Crystal	Symmetry	System	Method	Longitudinal sound velocity v_l (polycrystalline) [km/s]	Polycrystalline shear wave velocity [km/s]	Debye temperature from elastic constants [K]
hexagonal MnPtGe	P63/mmc	-	PBEsol	4.051	1.765	243.7
tetragonal FePt2Zn	P4/mmm	-	PBEsol	4.657	2.395	333.6
cubic ordered Ba0.25Ca0.75O	Pm-3m	in the SrCa3O4 lattice	SevenNet-l3i5 (machine-learned potential)	6.843	3.752	503.4
tetragonal Fe2Ir2Co2GaSi	P-4m2	-	LDA	5.284	2.413	355.5
cubic Ti6Ga2O	Fm-3m	-	PBEsol	6.314	3.211	440.5
Ba3GeO	Pm-3m	-	PBEsol	3.748	2.200	234.1
cubic Sr2VPtO6	Fm-3m	-	PET-OMAD-S (machine-learned potential)	5.875	2.868	420.9
cubic ZrTa3	Fm-3m	-	EAM (force field)	4.285	2.110	263.8
BaSrHgGe	F-43m	-	BEEF-vdW	2.967	1.771	181.2
cubic LiCu3	Pm-3m	-	SevenNet-l3i5 (machine-learned potential)	4.696	2.290	335.7
MgMo5Te8	F-43m	-	vdW-DF3-opt1	4.052	1.643	185.6
cubic CaLa2O4	Fd-3m	-	MACE-MPA-0+D3(BJ) (machine-learned potential)	5.374	2.802	352.8